SCAN+rVV10 gives Pd8Al7Ir (P1) (far pair) (remark: doubtful: the average over energy may be far from the value at the Fermi level itself, and can even change the other way) an electronic density of states near the Fermi level (within about 0.4 eV) of 0.384 states/eV per atom.
r2SCAN predicts that neutral Co_Pd in Sc3Co2Pd (#123) (24-atom cell) has an electronic density of states near the Fermi level (within about 0.4 eV) of 0.399 states/eV per atom, a spin polarization near the Fermi level of 30.04 %, a total spin moment ms of the cell of 3.472 Bohr magnetons and a maximum site-projected spin moment of 1.339 Bohr magnetons.
PBEsol predicts that Ta2TiNb3Pt2 (#5) has an electronic density of states near the Fermi level (within about 0.4 eV) of 0.864 states/eV per atom and an energy relative to the composition-weighted average of Ta3Nb3Pt2 and Ti3Nb3Pt2 in their R32 forms of -9.761 meV atom⁻¹.
HSE06 gives Ga_V in WV2O6 (#136) (1 in 8) an electronic density of states near the Fermi level (within about 0.4 eV) of 0.000 states/eV per atom, a total spin moment ms of the cell of 14 Bohr magnetons and a maximum site-projected spin moment of 1.649 Bohr magnetons.
rVV10 predicts that S substituting for Se (site 4 of 8) in WTiMo2Se8 (Cm) (1 in 16) has an electronic density of states near the Fermi level (within about 0.4 eV) of 0.405 states/eV per atom.
MS-PBEl predicts that a neutral Ir vacancy (14-fold site) in V3Ir4Al8 (Pm-3m) (30-atom cell) (remark: doubtful: the result may owe much to the strain of another method's geometry) has an electronic density of states near the Fermi level (within about 0.4 eV) of 0.432 states/eV per atom, a spin polarization near the Fermi level of 11.83 %, a total spin moment ms of the cell of 4.341 Bohr magnetons and a maximum site-projected spin moment of 0.808 Bohr magnetons.
r2SCAN predicts that Sr4RuMnO8 (#65) (remark: not the ground state; doubtful) has an electronic density of states near the Fermi level (within about 0.4 eV) of 0.195 states/eV per atom and a spin polarization near the Fermi level of -43.55 %.
r2SCAN gives ZnHgAs4 (#22) an electronic density of states near the Fermi level (within about 0.4 eV) of 0.099 states/eV per atom.
HSE06 gives neutral O_i in Ba2Rh (#136) (24-atom cell) an electronic density of states near the Fermi level (within about 0.4 eV) of 0.598 states/eV per atom.
PBEsol gives HfZr2NbN4 (#166) an electronic density of states near the Fermi level (within about 0.4 eV) of 0.344 states/eV per atom.
r2SCAN+D3(BJ)-ATM predicts that neutral V_Ga (14-fold site) in YGa3Al2 (#164) (36-atom cell) has an electronic density of states near the Fermi level (within about 0.4 eV) of 0.323 states/eV per atom.
r2SCAN gives neutral V_Y in BaYB12 (#225) (56-atom cell) an electronic density of states near the Fermi level (within about 0.4 eV) of 0.049 states/eV per atom.
HSE06 gives Pt2BiTe3 (#164) an electronic density of states near the Fermi level (within about 0.4 eV) of 0.339 states/eV per atom.
HSE06 gives a neutral Ti-on-Al antisite (site 2 of 2) in Sc12TiAl3 (P4/mmm) (32-atom cell) an electronic density of states near the Fermi level (within about 0.4 eV) of 0.964 states/eV per atom.
r2SCAN+SOC gives Y6GaTe5 (#12) an electronic density of states near the Fermi level (within about 0.4 eV) of 0.419 states/eV per atom.
optB88-vdW predicts that ZrTiMo2C4 (#2) has an electronic density of states near the Fermi level (within about 0.4 eV) of 0.348 states/eV per atom.
HSE06 predicts that Si_Cu in CaCuO2 (#123) (1 in 8) has an electronic density of states near the Fermi level (within about 0.4 eV) of 0.158 states/eV per atom.
r2SCAN+D3(BJ) predicts that Nb2TeSeS2 (#6) has an electronic density of states near the Fermi level (within about 0.4 eV) of 0.708 states/eV per atom.
HSE06 predicts that Sn_Tl in Y3Tl (#166) (under +0.75% of biaxial strain in the (111) plane, 1 in 9) has an electronic density of states near the Fermi level (within about 0.4 eV) of 1.141 states/eV per atom.
rev-vdW-DF2 predicts that Mo_Nb (3-fold site) in HfNb2WC3 (#160) (1 in 14) has an electronic density of states near the Fermi level (within about 0.4 eV) of 0.344 states/eV per atom.
HISS predicts that Ta_In in NaCl-type InAs (1 in 16) has an electronic density of states near the Fermi level (within about 0.4 eV) of 0.355 states/eV per atom.
HSE06 predicts that Nb_V (next to 2 Ru and 6 V) in V8Ru (#139) (1 in 24) (remark: doubtful: the cells may differ in a second way, such as a distortion that only some of them made, so their differences needn't come from the stated change) has an electronic density of states near the Fermi level (within about 0.4 eV) of 0.829 states/eV per atom.
PBEsol gives Nb substituting for Mo (site 1 of 3) in Ta2Mo3C2N3 (P3m1) (1 in 12) an electronic density of states near the Fermi level (within about 0.4 eV) of 0.211 states/eV per atom.
HSE06 predicts that Be2Hf (#65) has an electronic density of states near the Fermi level (within about 0.4 eV) of 0.430 states/eV per atom.
HSE06 predicts that neutral V_N (site 2 of 3) in Hf4Zr2C3N3 (#25) (24-atom cell) has an electronic density of states near the Fermi level (within about 0.4 eV) of 0.221 states/eV per atom.
HSEsol predicts that Nb3Te4 (P63/m) has an electronic density of states near the Fermi level (within about 0.4 eV) of 0.289 states/eV per atom.
GFN1-xTB (tight binding) predicts that Cd_B (next to 4 N) in B5N4As (#44) (1 in 25) has an electronic density of states near the Fermi level (within about 0.4 eV) of 0.042 states/eV per atom.
r2SCAN+rVV10 gives Ta4NbMo2C7 (Cm) an electronic density of states near the Fermi level (within about 0.4 eV) of 0.380 states/eV per atom.
BEEF-vdW predicts that Pt substituting for Au in YAuBi2 (C2/m) (1 in 8) has an electronic density of states near the Fermi level (within about 0.4 eV) of 0.507 states/eV per atom.
HSE06 gives neutral V_Sn in Y5Ni2Sn (#69) (32-atom cell) an electronic density of states near the Fermi level (within about 0.4 eV) of 0.794 states/eV per atom.
r2SCAN+rVV10 predicts that Fe4CoPd2Ni (P4/mmm) has an electronic density of states near the Fermi level (within about 0.4 eV) of 0.712 states/eV per atom, a spin polarization near the Fermi level of -65.08 % and a maximum site-projected spin moment of 3.138 Bohr magnetons.
AM05 gives a neutral Bi interstitial in Zr8Bi (I4/mmm) (27-atom cell) an electronic density of states near the Fermi level (within about 0.4 eV) of 1.119 states/eV per atom.